K3Rh(C2O4)2Cl2·4H2O in C2/m by DFT-r2SCAN → rms displacement at 298 K (O, a) 0.176 Å, rms displacement at 298 K (O, b) 0.155 Å, rms displacement at 298 K (O, c) 0.177 Å, rms displacement at 298 K (Cl, a) 0.139 Å, rms displacement at 298 K (Cl, b) 0.147 Å, rms displacement at 298 K (Cl, c) 0.137 Å